Calculated properties

DD-r2SCAN run on m-HfO2, Ti_Hf-V_O associate, O site in a shell of 3 Hf, mean radius 2.08 Å, charge states +2 and +1 with net moments of 0 μB and 1 μB respectively finished: ε(2+/1+) − Ev = 3.40 eV, Ec − ε(2+/1+) = 3.18 eV
HISS run on 4H-SiC, Sc replacing Si paired with vanadium replacing Si, Si(k) and Si(k) sites, total magnetization 0 μ_B (q = 0) and 1 μ_B (q = -1), metastable structure at q = 0 (remark: this method missed its lab check) finished: ε(0/1−) − Ev = 1.55 eV, Ec − ε(0/1−) = 2.13 eV
hybrid DFT (HSE06) run on HfZrO4 [P-1], interstitial Pd, an ordered alloy (remark: a lower state may be missing; less sure for a partly filled d or f shell; the host's gap may be too narrow; this method missed its lab check) finished: ε(0/2−) − Ev = 4.89 eV, Ec − ε(0/2−) = 0.56 eV
DD-r2SCAN run on corundum (Al2O3), Ga_Al-H_i associate, spin-polarized, total moment 0 μB at charge state -1 and 1 μB at charge state -2 finished: ε(1−/2−) − Ev = 8.99 eV, Ec − ε(1−/2−) = 1.16 eV
hybrid DFT (HSE06) run on c-Si, Bi_Si-Se_Si associate, spin-polarized, total moment 0 μB at charge state +1 and 1 μB at charge state 0 (remark: it has rearranged away from the named sites) finished: ε(1+/0) − Ev = 1.01 eV, Ec − ε(1+/0) = 0.13 eV